DFT results

r2SCAN predicts that wurtzite-structure AlN containing 8.33 at.% calcium and 8.33 at.% hafnium relative to total cations ((0001)-oriented film at 0% biaxial strain, single Al₄₀Ca₄Hf₄N₄₈ special quasirandom structure) (remark: not checked against measurements) has a cell length a of 3.207 Å and a c-axis lattice parameter of 5.052 Å.

r²SCAN+rVV10//rev-vdW-DF2 gives the reaction Mo((CH3)3CN)* → Mo(CH3C(CH2)(CH3)N)* + H* on Mo(321) (remark: this method puts whole depositions too far uphill) a reaction energy for separately adsorbed reactants and products of -0.53 eV.

rev-vdW-DF2 predicts that the reaction HF* → F* + H* on Si/Ti-terminated C54-TiSi2(131) (axes a < b < c) has a F–H distance in the transition state, breaking bond of 1.09 Å, an absolute value of the transition-state imaginary frequency, frozen slab of 227 cm^-1, a q_ads(TS), net Bader charge of -0.28 e and a ZPE correction to the forward barrier of -0.06 eV.

LDA gives the polar Pca2₁ phase of Hf₀.₅Zr₀.₅O₂ with 6.25 cat.% Y and compensating vacancies on 1.56% of O sites ((001) film, +2% biaxial strain, Hf₁₅Zr₁₅Y₂O₆₃ SQS cell, homogeneous polarization switching via Pbcm with O crossing the cation planes) (remark: the same calculation in r2SCAN+rVV10 missed its lab check; real films switch at far lower fields) an ideal coercive field from the steepest point of the switching energy profile, forward of 16.4 MV/cm and a theoretical intrinsic coercivity from the steepest slope of the polarization-reversal path, backward of 15.6 MV/cm.

B2GP-PLYP-D3(BJ)//ωB97X-D3(BJ) predicts that the gas-phase ion-pair formation e⁻ + AsH(SiH3) → As(SiH3)⁺ (rearranged) + H⁻ + e⁻ (remark: not checked against measurements) has a thermochemical onset at 0 K of 10.60 eV.

r²SCAN-D4//ωB97X-D3(BJ) gives MoF₅ + HI → MoF₄I + HF (gas-phase protonolysis) (remark: the same calculation in ωB97M-V missed its lab check on transition metals' reaction enthalpies) an enthalpy of reaction at 298 K of -4.8 kJ/mol.

r²SCAN+rVV10 predicts that the reaction Si-N + H2O → Si-OH + H-N of one molecule with one Si-N bond in hydrogenated a-SiCN containing 21 atom % H (Si₄₆N₃₂C₂₆H₂₈ supercell) (arithmetic mean across 3 typical bonds) (remark: barely checked against measurements; the glass is a bond-switching model; this glass's gap and easiest reactions may be those of defects; probably about 0.2 eV too low, to judge by coupled cluster on molecules; many such bonds gave no path; at some sites the attacked bond doesn't fully break; at some sites a higher saddle may lie on the way; at some sites it includes the molecule's move from another atom, where it may react more easily) has a barrier height from the molecule's lowest-energy configuration adjacent to the bond of 1.79 eV.

ωB97M-V/SMD//B3LYP-D4 with no outer waters predicts that aqueous [Ru(C3H4N2)(OH)(H2O)4]²⁺ (octahedral, doublet, ligand bound by 1 ring N, protonated at ring N; ligand, in any protonation state: pyrazole) has an IAO partial charge of Ru of 1.31 e, an intrinsic atomic orbital charge on the pyrazole ligand of 0.34 e, an average H2O ligand charge (IAO) of 0.20 e, a q_IAO(OH ligand) of -0.45 e, a max q_IAO(H) of 0.447 e and an electron spin population at the ruthenium centre of 0.84.

PBEsol gives the band of the bend of SiH bonded to three Si (2 modes per cell) at the reacting site after the step SiH3* → SiH* + H2(g) (at two bonded surface atoms (Si-SiH3 and Si-H)) on otherwise H-passivated (110) surface of Si (cell area 1.3 nm²) (remark: the product may have lower forms) an intensity-weighted centroid of the harmonic frequencies of 585 cm^-1.

r²SCAN+rVV10 predicts that initially clean Ni(111) after adsorption of 14.4 Cl atoms per nm² (0.62 nm² surface cell) (remark: a rebuilt layer, which a real surface needn't reach; its electronic state is in doubt) has a mean Bader charge before modification of surface Ni bonded to 1 Cl of the added atoms of -0.04 e, a Q_Bader (mean, after modification) of surface Ni bonded to 1 added Cl of 0.21 e, an average backbond length to Ni before the modification for surface Ni bound to 1 of the added Cl (intact backbonds only) of 2.445 Å and an average length of the unbroken Ni–Ni back bonds after surface modification, for surface Ni atoms with 1 added Cl attached of 2.442 Å.

transition-state theory on ωB97M-V//PBE0-D3(BJ) gives the gas-phase reaction InH3 + H2O → InH2(OH) + H2 (remark: not checked against measurements; the barrier from the reactants' complex may be much higher) a log10 of the rate per molecule in s⁻¹ at a co-reactant partial pressure of 100 Pa and 200 °C of -2.2, a log10 of the rate per molecule in s⁻¹ at a co-reactant partial pressure of 100 Pa and 300 °C of -1.1 and a log10 of the rate per molecule in s⁻¹ at a co-reactant partial pressure of 100 Pa and 400 °C of -0.4.

rev-vdW-DF2 predicts that Rh(CH₃)Cl₂(ads) → RhCl₂(ads) + CH₃(ads) on mixed-terminated (Al/Rh) RhAl(110) (remark: this method puts whole depositions too far uphill) has a reaction energy for separately adsorbed reactants and products of -0.29 eV.

r²SCAN+rVV10 predicts that the nonpolar orthorhombic Pbcn polymorph of Hf₀.₅Zr₀.₅O₂ at an Ti cation fraction of 37.5% (σ = 0, single SQS configuration, Ti₁₂Hf₁₀Zr₁₀O₆₄) has an effective CN of Ti of 5.5, a mean interatomic distance from Ti to its bonded neighbors of 1.957 Å, an effective CN of Hf of 5.8, a mean interatomic distance from Hf to its bonded neighbors of 2.068 Å, an effective CN of Zr of 5.7 and a mean interatomic distance from Zr to its bonded neighbors of 2.083 Å.

scalar-relativistic ωB97M-V gives an isolated pair of neutral Ti and Rh atoms (lowest electronic state found, relative to the separate atoms) (remark: not checked against measurements) an interatomic potential energy U(r) at r = 1.2 Å of 34.43 eV, an interatomic potential energy U(r) at r = 1.3 Å of 18.56 eV, an interatomic potential energy U(r) at r = 1.4 Å of 8.903 eV, an interatomic potential energy U(r) at r = 1.5 Å of 3.078 eV, an interatomic potential energy U(r) at r = 1.6 Å of -0.310 eV and an interatomic potential energy U(r) at r = 1.8 Å of -3.044 eV.

rev-vdW-DF2 on r²SCAN+rVV10 geometries predicts that a single Au adatom on free-standing pristine graphene under 2% biaxial tensile strain (remark: not checked against measurements) has an out-of-plane migration barrier through the layer from the landing site of 10.07 eV.

harmonic transition-state theory on r²SCAN+rVV10//rev-vdW-DF2 predicts that *CH₃CH₂CH₂ → *CH₃CHCH₂ + *H over Ru(0001) (remark: the same calculation in rev-vdW-DF2 missed its lab check on barriers) has a lg(k_fwd/s⁻¹) at 200 °C of 12.9, a lg(k_fwd/s⁻¹) at 300 °C of 12.9, a lg(k_fwd/s⁻¹) at 400 °C of 12.9 and a base-10 logarithm of the per-site reverse rate constant in s⁻¹ at 300 °C and unit coverages of 6.9.

r2SCAN predicts that an O atom (bonded to 3 In and 1 Ga; 3.44 Å from the defect) at an O vacancy (charge +2; the missing O was bonded to 2 In and 2 Zn; nearest metals In at 2.2 Å, In at 2.3 Å, Zn at 2.4 Å, Zn at 2.8 Å and Zn at 3.0 Å) in a-InGaZnO (In:Ga:Zn = 3:1:1) (remark: such values missed their lab check; a learned potential made the glass) has a ¹⁷O C_Q of -1.47 MHz and an asymmetry ηQ of the quadrupole coupling tensor of 0.30.

PBE0-D3(BJ)//ωB97X-D3(BJ) gives the gas-phase ion-pair formation e⁻ + Si(vinyl)F2 → SiF2⁻ + C2H3⁺ + e⁻ (remark: not checked against measurements) a thermochemical onset at 0 K of 10.47 eV.

a collision-limit estimate on ωB97M(2)//PBE0-D3(BJ) predicts that the gas-phase reaction AlH2(SH) → AlH2 + SH (remark: not checked against measurements) has an upper limit of log10 k∞ (k∞ in s⁻¹) at 200 °C of -27.7, an upper limit of log10 k∞ (k∞ in s⁻¹) at 300 °C of -19.8 and an upper limit of log10 k∞ (k∞ in s⁻¹) at 400 °C of -14.4.

r²SCAN-D4//ωB97X-D3(BJ) (ωB97X-V for some structures) predicts that the vapor-phase oxidative addition (OA) step Ru(C₆H₆) + CH₃OH → RuH(C₆H₆)(CH₃O) (remark: the same calculation in ωB97M-V missed its lab check on activation energies) has an activation enthalpy at 298 K relative to the separated reactants on the triplet surface of -13.5 kJ/mol.

r²SCAN on r²SCAN+rVV10 geometries gives a free-standing (111) slab of polar orthorhombic (Pca21) HfO₂ with 8 cation layers (polar axis [001], H₂O-covered surfaces (4 H₂O/45 Å² each)) (remark: not checked against measurements; some molecules are loosely bound and turn easily; sensitive to the arrangement of H) a vacuum-level shift on going from the negatively to the positively polarised face of -3.19 eV.

rev-vdW-DF2 on r²SCAN+rVV10 geometries predicts that one He atom in amorphous SiO₂ network averaging 1/6 OH group per Si atom (model stoichiometry Si₃₆O₇₅H₆) (min.-energy site, 1 cell, d(center–nearest atom) = 2.94 Å in pristine glass, min. contact d(He···O) = 2.96 Å) (remark: not checked against measurements; the glass is a bond-switching model) has an insertion energy (from the gas phase, negative when bound) of -0.05 eV.

r²SCAN-D4/SMD//B3LYP-D4 predicts that the aqueous cleavage of the Si-Si bond of Si(OSiH3)(SiH3)(OH)-SiH3 (a cluster model of silicon with oxygen) by HF2⁻ (explicit solvation by 3 further H2O, 1 mol dm⁻³ etchant, by an associative mechanism) (remark: this method missed its lab check; the change with temperature is unreliable) has a log10(k_Eyring/s⁻¹) per bond at 80 °C with 1 mol/L etchant of 4.2.

r2SCAN gives Cᵢ in alpha-quartz GeO₂ (in the lowest-lying minimum on its diffusion path) (remark: a rival form or path lies close; not checked against measurements) a relaxation volume ΔV_rel of the 0 charge state of 18.4 Å^3.

rev-vdW-DF2 predicts that WF₆_ads on tungsten (110) (remark: this method missed its lab check on binding energies; an adsorbed state has a lower form, perhaps behind a barrier; some starts fell apart, so it may be short-lived) has a Gibbs adsorption energy within the harmonic approximation at 200 °C and 10 Pa of 0.00 eV, a Gibbs adsorption energy within the harmonic approximation at 300 °C and 10 Pa of 0.23 eV and a Gibbs adsorption energy within the harmonic approximation at 400 °C and 10 Pa of 0.45 eV.

r²SCAN + a Boltzmann size-effect model gives D019 Ni₃Sn ((101̄1) single crystal, transport along [1̄21̄0], fully diffuse surface scattering (p = 0)) (remark: not checked against measurements; its bulk resistivity comes from a calculation that missed its lab check) a thin-film resistivity at 295 K and 5 nm thickness of 40.4 micro-ohm cm, a thin-film resistivity at 295 K and 10 nm thickness of 29.2 micro-ohm cm and a thin-film resistivity at 295 K and 20 nm thickness of 23.0 micro-ohm cm.

r2SCAN predicts that Ni_N in HfN [Fm3̄m] has a Bader charge on Ni of -2.03 e, a Ni site moment, m(Ni) of 0.0 μ_B, a trace of the relaxation volume tensor of 10.3 Å^3 and a minimum Ni-Hf distance of 2.35 Å.

r2SCAN predicts that an isolated [100] wire in vacuum, 0.86 nm in diameter, of NiSi₂ [Fm3̄m] (periodic Ni₈Si₁₆ cell of 24 atoms, current parallel to the wire, at 300 K) (remark: not checked against measurements; magnetic here, unlike the bulk, perhaps spuriously; another spin state competes) has a ballistic Landauer conductance of 4.79 G₀, a ballistic conductance normalised to cross-sectional area of 0.641 ×10¹⁵ S/m², an area-normalized ballistic conductance relative to bulk of 1.23, a conductivity ratio σ/σ_bulk assuming equal, constant relaxation times of 0.699 and a majority-spin fraction of the ballistic conductance of 54 %.

HSE06 ΔSCF on r²SCAN geometries gives the As_Si–Ge_Si complex in low quartz (O₂Si) (charge -1, atom: O with 1 Ge at 1.72 Å and 1 As at 1.82 Å, 1.7 Å from the defect) (remark: such values missed their lab check) an O 1s BE shift vs. pristine crystal of -2.04 eV.

r²SCAN + T-matrix and Boltzmann transport predicts that Zn_Si in beta-N₄Si₃ (defects of charge -2, no scattering by free electrons or holes, mean over crystal directions) (remark: this method missed its lab check on dopants that give free carriers; the defect's scattering is probably a little low; may not be converged in the phonon mesh; rough, as it's largely extrapolated to long waves; this method makes the pure crystal's conductivity far too high) has a κ_lat(300 K) at a defect concentration of 1×10²¹ cm⁻³ of 31.3 W m-1 K-1.

LAK gives LaPdSn₂ [Cmcm] (relaxed using the r2SCAN functional, a the shortest axis and b the longest) a ballistic conductance per unit area across the (001) plane of 0.448 ×10¹⁵ S/m², a ballistic conductance per unit area across the (100) plane of 0.424 ×10¹⁵ S/m², a ballistic conductance per unit area across the (010) plane of 0.284 ×10¹⁵ S/m², a ballistic conductance per unit area across the (110) plane of 0.421 ×10¹⁵ S/m², a ballistic conductance per unit area across the (101) plane of 0.424 ×10¹⁵ S/m² and a ballistic conductance per unit area across the (011) plane of 0.443 ×10¹⁵ S/m².

ωB97X-D3(BJ) predicts that gaseous HfCp2(OMe)⁻ (singlet, anion of: bis(cyclopentadienyl)(methoxo)hafnium) (remark: more diffuse functions might bind the anion more; the ion is at best metastable) has a stockholder (Hirshfeld) charge on Hf of 0.30 e, a least positive Hirshfeld charge on one cyclopentadienyl ligand of -0.49 e, a most positive Hirshfeld charge on one cyclopentadienyl ligand of -0.47 e and a Hirshfeld charge on the methoxy ligand of -0.35 e.